formula, symmetry, system, method, remark, semilocal electron affinity [eV], semilocal ionisation energy [eV]
half-Heusler ThNiSn, -, (100) surface plane, r2SCAN+rVV10, -, 3.71, 4.13
HgAu2Se2, C2/m, (201) surface plane, r2SCAN+rVV10, the crystal distorts in a learned potential, 4.16, 5.54
HgCd2S3, Cc, (010) surface plane, r2SCAN+rVV10, -, 5.23, 6.17
GdBiS3, R3c, (11-20) surface, r2SCAN+rVV10, a learned potential puts a cut that couldn't be used 0.19 J/m² lower, 3.65, 5.68
Mn3WO6, R-3, (11-20) surface plane, r2SCAN+rVV10, about 0.8 eV less on a face of like energy, 3.35, 4.70
Bi3FeO6, Cmc21, (110) surface plane, r2SCAN, the crystal distorts in a learned potential, 3.41, 5.24
Bi6MoO12, R-3, (11-20) surface plane, r2SCAN+rVV10, -, 2.69, 4.63
Bi3TaO7, C2221, (110) surface, r2SCAN+rVV10, about 0.5 eV more on a face of like energy, 2.37, 5.08
NaC5H2O5N3·2H2O, P21/m, (001) surface plane, r2SCAN, about 0.4 eV less on a face of like energy, 4.50, 6.87
BiSc3S6, P21/m, (20-1) surface plane, r2SCAN+rVV10, about 0.8 eV more on a face of like energy, 4.02, 5.84
InAl2P3, Cc, (010) surface plane, r2SCAN+rVV10, -, 3.89, 5.75
zinc-blende BeS, F-43m, (110) surface, r2SCAN, -, 3.11, 6.71